r2SCAN run on Ga2NBr in P3m1 (remark: doubtful: it includes the strain energy of another functional's geometry) finished: formation energy per atom = -0.2 eV atom⁻¹
PBEsol run on Zr2Nb3N5 in R-3m (remark: doubtful: it includes the strain energy of another functional's geometry) finished: formation energy per atom = -1.7 eV atom⁻¹
PBE run on fergusonite yttrium orthoniobate in C2/c (remark: doubtful: it includes the strain energy of another functional's geometry) finished: formation energy per atom = -3.2 eV atom⁻¹
LDA run on AlCuAgPt in Pmmm finished: formation energy per atom = -0.4 eV atom⁻¹
optB88-vdW run on ReSSe in P-6m2 finished: formation energy per atom = -0.3 eV atom⁻¹
r2SCAN+rVV10 run on W3NbSe5Te3 in Cm (remark: doubtful: it includes the strain energy of another functional's geometry) finished: formation energy per atom = -0.5 eV atom⁻¹
MACE-MPA-0 (machine-learned potential) run on ZrPbSn2O6 in Fm-3m finished: formation energy per atom = -1.6 eV atom⁻¹
MS2 run on TiNiGa in P-62m (remark: doubtful: it includes the strain energy of another functional's geometry) finished: formation energy per atom = -0.6 eV atom⁻¹
SevenNet-l3i5 (machine-learned potential) run on Ni3Zr in Pm-3m finished: formation energy per atom = -0.4 eV atom⁻¹
r2SCAN run on ordered Al0.875Ga0.125As in Pm (remark: doubtful: it includes the strain energy of another functional's geometry) finished: formation energy per atom = -0.6 eV atom⁻¹
MACE-MPA-0 (machine-learned potential) run on RhNa4O4 in I4/m finished: formation energy per atom = -1.3 eV atom⁻¹
LDA run on AlB3N2As2 in P3m1 finished: formation energy per atom = -0.2 eV atom⁻¹